{"compound": "Ta4RhSn", "space_group": "I422", "method": "GGA-PBEsol", "volume [Å³ per atom]": 17.9}
{"compound": "Au2Sn3Pb", "space_group": "Pn-3m, cubic", "method": "HISS", "lowest optical phonon at the zone centre (negative if imaginary) [cm⁻¹]": 30.01}
{"compound": "GaAl5P5Sb", "space_group": "P3m1, trigonal", "method": "PET-OMat-S (machine-learned potential)", "volume [Å³ per atom]": 22.2}
{"compound": "Y2SiGe", "space_group": "Amm2, orthorhombic", "method": "r²SCAN", "lattice constant a [Å]": 3.888, "lattice constant b [Å]": 4.287, "lattice constant c [Å]": 10.64, "density [g/cm³]": 5.213, "mean distance to the nearest neighbour [Å]": 2.773}
{"compound": "SrAu2S2", "space_group": "P-3m1, trigonal", "method": "HSE", "computed band gap [eV]": 0.00}
{"compound": "Ni8Si", "space_group": "I4/mmm, tetragonal", "method": "MACE-MPA-0 (machine-learned potential)", "shear modulus (Hill average) [GPa]": 83.73, "Young's modulus (Hill average) [GPa]": 221.5, "elastic constant C11 [GPa]": 343.9, "elastic constant C12 [GPa]": 101.7, "elastic constant C13 [GPa]": 177.2, "elastic constant C33 [GPa]": 275.8}
{"compound": "Mg3ZnSeS2Te", "space_group": "C2", "method": "r²SCAN", "electron effective mass [electron masses]": 0.24}
{"compound": "MgCd2Hg2Te5", "space_group": "I-4m2", "system": "-1% uniaxial strain along [001]", "method": "r²SCAN", "energy relative to the unstrained cell [meV/atom]": 0.260, "uniaxial stress, positive in tension [GPa]": -0.217}
{"compound": "SnO2", "space_group": "I4/m, tetragonal", "experiment": "SnO2 (rutile, P42/mnm): band gap = 3.7 eV", "method": "r²SCAN", "computed smallest direct gap [eV]": 2.775}
{"compound": "MnSiN2", "space_group": "P63/mmc, hexagonal", "method": "SevenNet-l3i5 (machine-learned potential)", "remark": "not the ground state; doubtful: it relaxed to a cell whose proportions differ from the given one's by over 8%", "elastic constant C44 [GPa]": 44.93, "Poisson's ratio (Hill average)": 0.335, "longitudinal speed of sound in a polycrystal [km/s]": 7.400, "transverse speed of sound in a polycrystal [km/s]": 3.686, "elastic Debye temperature [K]": 551.6}
{"compound": "Zr2CoSb", "space_group": "P21/m, monoclinic", "method": "DFT-LDA", "remark": "doubtful: it includes the strain energy of another functional's geometry", "formation energy [eV per atom]": -0.61}
{"compound": "AgNaAl2Te4", "space_group": "I-4, tetragonal", "method": "AM05", "hole mass (harmonic mean over directions) [m_e]": 0.406}
{"compound": "VSn2PtS8", "space_group": "P2/m", "method": "HSE", "remark": "doubtful: the run may have ended in a false, metastable or unconverged electronic or spin state", "computed band gap [eV]": 0.00}
{"compound": "LaIr2SnSi", "space_group": "I4mm, tetragonal", "method": "PET-OMat-S (machine-learned potential)", "formation energy [eV per atom]": -0.80}
{"compound": "Al5GaN5As", "space_group": "P1, triclinic", "system": "+1.2% isotropic strain within the (001) plane", "method": "r²SCAN+D3(BJ)-ATM", "volume [Å³ per atom]": 12.2}
{"compound": "Ni2AuZn", "space_group": "I4/mmm, tetragonal", "system": "-1.5% isotropic strain within the (001) plane", "method": "r²SCAN", "lattice constant a [Å]": 3.779, "lattice constant c [Å]": 7.167, "density [g/cm³]": 12.32, "mean distance to the nearest neighbour [Å]": 2.604, "shortest distance from Zn to its first shell of neighbours [Å]": 2.604, "longest distance from Zn to its first shell of neighbours [Å]": 2.672}